OH-terminated α-cristobalite SiO2(101), 4.9 single SiOH/nm², reaction O-HfBr3* + H2S → O-HfBr2(SH)* + HBr (co-reactant's ligand exchange; following O-H* + HfBr4 → O-HfBr3* + HBr; the grafted Hf is bonded to one O and one OH of the surface), 1.63 nm² simulation cell / transition-state theory on HSE06-D3(BJ)//r2SCAN+rVV10 (remark: r2SCAN+rVV10 missed its lab check on barriers; the products lie above the transition state) / log10(k/s⁻¹) from the adsorbed state at 300 °C: 3.8 / log10(k/s⁻¹) from the adsorbed state at 400 °C: 5.0
amorphous InGaZnO4 (cooled at 270 K/ps), O atom (bonded to 1 In and 2 Ga; 3.64 Å from the defect) at an O vacancy holding two H (charge +2; as one H on metal and a hydroxyl; the missing O was bonded to 3 Zn; nearest metals Zn at 1.8 Å, Zn at 2.2 Å, Zn at 2.5 Å, Zn at 3.2 Å and In at 3.7 Å) / r²SCAN (remark: such values missed their lab check; a learned potential made the glass) / electric quadrupole coupling constant C_Q of the O-17 nucleus: 4.49 MHz / asymmetry parameter of the nuclear quadrupole interaction: 0.68